{"compound": "low-density a-InGaZnO4 (ρ = 5.24 g/cm³)", "system": "In atom (bonded to 6 O; 3.96 Å from the defect) at an O vacancy holding one H (charge +1; as H on metal; the missing O was bonded to 1 In, 1 Ga and 1 Zn; nearest metals Zn at 1.9 Å, In at 2.2 Å, Zn at 2.7 Å, Ga at 2.9 Å and In at 3.2 Å)", "method": "DFT-r2SCAN", "remark": "such values missed their lab check, which had only other elements; a learned potential made the glass", "quadrupole coupling C_Q of ¹¹⁵In [MHz]": -131, "field-gradient asymmetry η": 0.59}